compound	system	theory	remark	Ru–O distance in the transition state, breaking bond [Å]	TS imaginary mode frequency with a frozen slab (absolute value) [cm⁻¹]	total net Bader charge of the adsorbed species in the TS geometry [e]	ZPE correction to the forward barrier [eV]
reaction Ru(CH3C(O)CHC(CH2)O)(acac)2* → Ru(acac)2* + CH3C(O)CHC(CH2)O* on Al/Ru-terminated RuAl(110)	acac: acetylacetonate	rev-vdW-DF2	a much lower path may exist; the saddle is mainly another motion than the bond's breaking	2.39	62	-3.30	-0.07